First-principles data

According to HSE06, Cd4S3Te [P-4m2] has a calculated energy gap of 1.40 eV.
According to CAM-B3LYP, ZnAlPS [R3m] has a calculated energy gap of 5.92 eV.
At the revTPSS level, rock-salt GaTe [Fm-3m] (-3% uniaxial strain along [111], other dimensions held) shows a calculated energy gap of 0.00 eV. As measured, unstrained GaTe (layered, C2/m) has a band gap of 1.8 eV (0 K).
At the HSE06 level, delafossite CuAlO2 [R-3m] (-1% uniaxial strain along [0001]) shows a calculated energy gap of 3.60 eV.